Crystal  Theory  Calculated least direct gap by G0W0 with spin-orbit coupling [eV]  Calculated excess of the least direct gap over the band gap by G0W0 with spin-orbit coupling [eV]
1T-SnSe2  G0W0@r2SCAN (with r2SCAN's spin-orbit coupling added)  1.62  0.55